Computed values

Calculations on Zn5SeTe4 (I-4) with r²SCAN yield a V/N of 27.3 A^3/atom.
With PET-OMat-S (machine-learned potential), we obtain for Mg₃SSeTe (Imm2, orthorhombic) an incompressibility of 44 GPa.
Calculations on Ag2ZnIn (I-4m2) with MACE-MPA-0 (machine-learned potential) yield a stiffness matrix element C44 of 15.50 GPa, a Poisson's ratio ν_H in the Hill approximation of 0.407, a longitudinal wave speed c_L in a polycrystal of 3.062 km s⁻¹, a transverse acoustic velocity v_T in polycrystalline form of 1.210 km s⁻¹ and a θ_D from the mean sound velocity of 154.2 K.
With HSE03, we obtain for SrZn2P2 (I4/mmm) a V/N of 20.3 A^3/atom.
Calculations on InIrNb (P-62m, hexagonal) with MS2 yield a V/N of 16.9 A^3/atom.
With PBEsol, we obtain for HfO₆Pb₂ (P-31m, trigonal) a frequency of the lowest Γ-point optical mode (negative values denote imaginary frequencies) of 40.36 1/cm.
With PBEsol, we obtain for LuNbS₄ (P2/c, monoclinic) a transverse acoustic velocity v_T in polycrystalline form of 2.237 km s⁻¹ and a θ_D from the mean sound velocity of 274.2 K.
With PBEsol, we obtain for Ca₃OSi (Imma, orthorhombic) ((001)-plane biaxial strain: +2%, cell clamped out of plane) an E_strain of 7.664 meV atom⁻¹ and an average in-plane normal stress (+ tensile, − compressive) of 2.910 GPa.